Within r2SCAN, orthorhombic Tl2Ca2O5 [No. 36] is found to have a mean electron mass of 0.36 electron masses.